DFT results

Calculations on FeB-type hafnium monosilicide (100) (film 10.2 angstroms in thickness) with r2SCAN yield a near-Fermi-level density of states (DOS, window half-width ≈ 0.2 eV) of 0.481 states/eV per atom.